Computed values

LDA run on Nb2CN [I4/mmm] (remark: doubtful: it includes the strain energy of another functional's geometry) finished: energy relative to the P4/nmm ordering = -9.221 meV/atom
WC run on L10 PdAu (remark: doubtful: it includes the strain energy of another functional's geometry) finished: energy relative to the P4/nmm ordering = -31.75 meV/atom
PBE+D3(BJ) run on ordered CaTe0.5Se0.5 [P4mm], P4mm order with 33% unlike pairs finished: energy relative to the P4/nmm ordering = 3.182 meV/atom